formula, space group, theory, E_f [eV/atom]
Y2V2Si2C, No. 12, DFT-r2SCAN, -0.70
Ti2TaCu, P4/mmm, DFT-r2SCAN, -0.01
K3DySi2O7, No. 193, DFT-r2SCAN, -2.95
Tl2Cu2HfS4, No. 12, DFT-r2SCAN, -0.89
C10H10Br6N2O2U, No. 2, r²SCAN+rVV10, -0.48
Ac2N2Se, No. 15, DFT-r2SCAN, -1.62
Y3VCo8, R3m, DFT-r2SCAN, -0.06
HfNi8, No. 139, DFT-r2SCAN, -0.15
Ti7Nb3, No. 71, DFT-r2SCAN, 0.07
Ag4Zn2In, No. 1, DFT-r2SCAN, -0.02
AgGaAt4, No. 82, r²SCAN+rVV10, -0.30
Pt5Cu3, No. 1, DFT-r2SCAN, -0.12
RbPtBi, No. 12, r²SCAN+rVV10, -0.37
Au2F, No. 129, DFT-r2SCAN, -0.45
ThPt3Si, No. 107, DFT-r2SCAN, -1.19
MnV(PO4)2(OH)2, P-1, r²SCAN+U, -2.10